compound & case & functional & remark & result \\
\hline
bixbyite diindium trioxide & In-site Zn next to O-site N, minimum-energy configuration at every charge state & DD-r2SCAN & the supercell may bias an open shell's anisotropy; not checked against measurements & slope of the formation energy with tensile biaxial strain in the (001) plane (charge +2, Fermi level at the valence band top, minimum over orientations) -90 meV/%; slope of the formation energy with tensile biaxial strain in the (001) plane (charge +2, Fermi level at the valence band top, maximum over orientations) 19 meV/%; slope of the formation energy with tensile strain under uniaxial stress along [110] (charge +2, Fermi level at the valence band top, minimum over orientations) -36 meV/%; slope of the formation energy with tensile strain under uniaxial stress along [110] (charge +2, Fermi level at the valence band top, maximum over orientations) 38 meV/% \\
Cl-covered ZrN(100) at a coverage of 7.2 Cl atoms/nm², starting from the clean surface & 0.84 nm² slab cell & r2SCAN+rVV10 & - & mean Bader charge before the modification (surface Zr bonded to 1 Cl of the added atoms) 1.99 e; mean Bader charge after the modification (surface Zr bonded to 1 Cl of the added atoms) 2.24 e; mean length of the intact back bonds to N before the modification (surface Zr bonded to 1 Cl of the added atoms) 2.268 Å; mean length of the intact back bonds to N after the modification (surface Zr bonded to 1 Cl of the added atoms) 2.306 Å \\
AlN (aluminium nitride) & Al-site Ag, defect charge +1, electron spin 3/2, point symmetry close to C_3v & DD-PBE0 on HSE06 geometries & - & net spin on all the Ag atoms 0.56 electrons; net spin on all the Al atoms 0.04 electrons; net spin on all the N atoms 2.39 electrons \\
product complex for the gas-phase protonolysis reaction Rh(NH2)2F4 + NH3 → Rh(NH2)3F3 + HF & spin-3/2 state & ωB97X-D3(BJ) & - & entropy at 298 K and 1 bar relative to the separated reactants -125.3 J/(mol K); F-H distance (additional bond between the two reactants) 1.41 Å; F-H Mayer bond order (additional bond between the two reactants) 0.21; total Hirshfeld charge on the first reactant's atoms -0.32 e; net spin population on the first reactant's atoms 2.20 \\